| Compound | Case | Functional | Mean distance from Si to 3 As neighbours (for the defect's Si, 64-site cell, one k-point) [Å] |
|---|---|---|---|
| CuAu-I ordered In₀.₅Ga₀.₅As | silicon substitutional on gallium adjacent to an arsenic-site vacancy (SiGa–VAs), mostly random alloy modeled as a (001) monolayer superlattice of In and Ga, 0 charge state, Cs point symmetry | HSE06 at r²SCAN's lattice | 2.468 |